First-principles data

ZrSn2Se6 [No. 162]; PBEsol+SOC; density of states within about 0.2 eV of the Fermi energy: 0.206 states/eV per atom
TiVMn2S8 [No. 2], 33% unlike-species pairs, P-1 ordering; hybrid DFT (HSE06); net magnetic moment μ: 0.58 Bohr magnetons per atom
R-Nb2O5 [C2/m], -0.75% biaxial strain in the (100) plane; DFT (LDA); orientationally averaged effective hole mass (harmonic average): 1.867 m_e
TiReSe4 [No. 10], with the lattice vectors of TiMnSe4; rev-vdW-DF2; average nearest-neighbour interatomic distance: 2.550 Å; mean Re-site bond distance (CN = 6): 2.550 Å
Ag6Si2O7 (silver pyrosilicate) [No. 13]; mTASK; refractive index at a wavelength of 589 nm: 2.284; refractive index at a wavelength of 193 nm: 1.875; extinction coefficient k at 193 nm: 0.615
Pd7PbSb2 [No. 69], with the lattice vectors of Pd7PbAs2; DFT (r2SCAN) (remark: doubtful); density of states within about 0.2 eV of the Fermi energy: 0.396 states/eV per atom
TiBi2RuO6 [No. 146]; rev-vdW-DF2+U; calculated E_g: 0.33 eV
Al3B3N4As2 [P3m1]; DFT (LDA); density of states within about 0.4 eV of the Fermi energy: 0.096 states/eV per atom
NbI5 (niobium pentaiodide) [No. 2], under 2 GPa; rev-vdW-DF2 (remark: doubtful); conduction-band effective mass: 1.36 m_e
Au3Pd [No. 139]; DFT (PBEsol); density of states within about 0.2 eV of the Fermi energy: 0.328 states/eV per atom; mean Fermi speed: 9.175 10⁵ m/s; VRH shear modulus G: 32.03 GPa; aggregate Young's modulus Y (VRH): 90.78 GPa; elastic stiffness coefficient c11: 210.0 GPa; elastic stiffness coefficient c12: 155.7 GPa
Ir7Sn [Fm-3m]; SG4; cell volume per atom: 14.6 Å³/atom
In2Au2Sn3 [No. 139]; PET-OMat-S (machine-learned potential); lowest zone-centre optic mode frequency (negative when imaginary): 19.06 cm-1
Au2CuIn [No. 59]; r2SCAN-L; density of states within about 0.2 eV of the Fermi energy: 0.302 states/eV per atom
GeHfO3 [Pm-3m]; hybrid DFT (HSE06); cell volume per atom: 13.4 Å³/atom
Fe3Rh5 [No. 123]; DFT (LDA); density of states within about 0.2 eV of the Fermi energy: 1.328 states/eV per atom; DOS spin polarization near E_F: 18.86 %; largest on-site spin moment: 2.021 μB
TiMoIrO9 [No. 99]; r2SCAN+rVV10; net magnetic moment μ: 0.03 Bohr magnetons per atom
Pt2Pd3Si4 [No. 156]; HISS; density of states within about 0.2 eV of the Fermi energy: 0.253 states/eV per atom
C2N4O4S3 [No. 15], under 3 GPa; r2SCAN+D3(BJ); lowest zone-centre optic mode frequency (negative when imaginary): 60.48 cm-1
Hf2TiS5Se [No. 156]; r2SCAN+D3(BJ) (remark: doubtful: the gap is so narrow that the bands may be inverted); conduction-band effective mass: 1.08 m_e
CaNi4In2Sn [R-3m]; PET-OMat-S (machine-learned potential); lowest zone-centre optic mode frequency (negative when imaginary): 49.41 cm-1
K2MgCl2I2 [No. 139], under 0.5 GPa; GW (G₀W₀@PBEsol); lowest photon energy hν with α ≥ 10 μm⁻¹: 7.180 eV; reflectivity R(λ = 589 nm): 7.047 %; refractive index at a wavelength of 589 nm: 1.723; extinction coefficient k at 589 nm: 0.000; refractive index at a wavelength of 193 nm: 2.097; extinction coefficient k at 193 nm: 0.074
YZnSn [No. 194], under biaxial strain of -0.5% in the (0001) plane; DFT (r2SCAN) (remark: doubtful: the k-mesh, or the interpolation on it, may be too coarse); length of lattice vector c: 7.597 Å; min. Y–1NN distance: 3.232 Å; maximum distance from Y to its first-shell neighbors: 3.232 Å; strain along the (0001) plane normal: 0.896 %
PtSe2O6F2 [No. 147], with the lattice vectors of PtS2O6F2; LDA (VWN); density of states within about 0.4 eV of the Fermi energy: 0.408 states/eV per atom
RuPt3GeSi3 [R3]; MACE-MPA-0 (machine-learned potential); cell volume per atom: 14.4 Å³/atom